With PBEsol, we obtain for hexagonal AlB2 [P6/mmm] (face: (0 0 1)) a mean surface energy of the equilibrium shape of 1.72 J/m², a flatness of the equilibrium shape of 1.45, an elongation of the equilibrium shape of 1, a sphericity of the equilibrium shape of 0.92, a formation energy of a 5 nm particle of 0.049 eV per atom and a share of the equilibrium shape on {001} of 20 %.

With r2SCAN+rVV10, we obtain for CNS2F5 [P-1] a shear modulus of 6 GPa and a Young's modulus of 16 GPa.